Calculated properties

When HfTi4C2N3 (I4mm) is calculated with SevenNet-l3i5 (machine-learned potential), the ΔHf is -1.4 eV per atom. We ran r2SCAN on CsScCdCl6 (P312) and found that its ΔHf is -2.1 eV per atom.